DFT results

formula  system  functional  remark  result
reaction Al(CH3CH(CH3)O)(N(CH3)2)2* → Al(CH3CH(CH3)O)(N(CH3)2)* + N(CH3)2* on Al-terminated γ-TiAl(110)  -  optB88-vdW//rev-vdW-DF2  this method puts whole depositions too far uphill  reaction energy (each species adsorbed separately) 0.19 eV
reaction CHC* → CH* + C* on N-terminated ε-TaN(10-11)  -  optB88-vdW//rev-vdW-DF2  not checked against measurements  reaction energy (each species adsorbed separately) 0.01 eV
splitting of chemisorbed CH2CHCHCH2 into adsorbed CH2CHCHCH and a hydrogen adatom on Al-terminated θ-CuAl2(001)  -  r²SCAN+rVV10//rev-vdW-DF2  not checked against measurements  reaction energy (each species adsorbed separately) 0.52 eV
surface reaction CH3C(O)CHCHCHC(ads) + O(ads) → CH3C(O)CHCCHC(ads) + OH(ads) on Ru(0001)  -  RPBE//rev-vdW-DF2  not checked against measurements  reaction energy (each species adsorbed separately) 0.40 eV
H/Si(001)-(2×1), H-covered everywhere but the reaction site  reaction SiH2CH3* → SiH* + CH4(g) (elimination from an adsorbed fragment; the group's CH3 leaves with one of its own H atoms) at the two atoms of one dimer (Si-SiH2CH3 and Si-H), 2.36 nm² cell  RPBE//r²SCAN+rVV10  not checked against measurements  reaction energy (to the separated products) 1.51 eV; reaction energy (to the adsorbed products, before desorption) 1.60 eV; desorption energy of the gaseous product -0.09 eV
amorphous SiO2 surface with an OH density of 4.1 nm⁻²  reaction O-H* + Hf(NO3)4 → O-Hf(NO3)3* + HNO3, 1.45 nm² cell  rev-vdW-DF2//r²SCAN+rVV10  not checked against measurements; one patch of a glass that a learned potential made; the slab has a lower form  reaction energy (from the separated reactants to the adsorbed products) -0.74 eV; reaction energy (from the separated reactants to the separated products) -0.19 eV; reaction energy (from the separated reactants to the separated products, with the surface annealed) -0.39 eV; desorption energy of the gaseous product 0.54 eV
the reaction BO* → B* + O* on Si-terminated NbSi2(10-12)  -  rev-vdW-DF2  not checked against measurements; the surface itself rearranges  reaction energy (each species adsorbed separately) -0.67 eV
cleavage of hydrogen from surface-bound CH3NH, with CH3N and H both staying adsorbed, on CoSi2(111) terminated by silicon  -  optB88-vdW//rev-vdW-DF2  not checked against measurements  reaction energy (each species adsorbed separately) 0.75 eV
bare C54-TiSi2(001)  reaction Hf(NMe2)4 → Hf(NMe2)3* + NMe2* (Hf(NMe2)4 = tetrakis(dimethylamido)hafnium) at a full inhibitor layer of butanal (bound by butanal → C4H7O* + H*; 3.8 per nm²), less one molecule per cell,, 1.57 nm² cell  optB88-vdW//r²SCAN+rVV10  not checked against measurements; the inhibitors move aside, over an unknown barrier; the slab has a lower form  reaction energy (from the separated reactants to the adsorbed products) 0.28 eV
SiBr3* dissociation to SiBr2* + Br* over Si-terminated TiSi(210) (lattice constants b < c < a)  -  optB88-vdW//rev-vdW-DF2  not checked against measurements  reaction energy (each species adsorbed separately) -0.23 eV
bare (111) face of copper  reaction Hf(NMe2)4 → Hf(NMe2)3* + NMe2* (Hf(NMe2)4 = tetrakis(dimethylamido)hafnium) at a full inhibitor layer of butyl(dimethylamino)dimethylsilane (bound by SiMe2(nBu)(NMe2) → SiC8H20N* + ½ H2; 1.3 per nm²), 1.48 nm² cell  optB88-vdW//r²SCAN+rVV10  not checked against measurements; the inhibitors move aside, over an unknown barrier  reaction energy (from the separated reactants to the adsorbed products) 0.16 eV
reaction Ir(cyclo[CCH2CH2CHCHCH2CH2CH])(MeCp)* → Ir(MeCp)* + cyclo[CCH2CH2CHCHCH2CH2CH]* on Ir(111) precovered with 5.0 O per nm²  1.61 nm² cell  optB88-vdW//rev-vdW-DF2  this method puts whole depositions too far uphill  reaction energy (each species adsorbed separately) -0.24 eV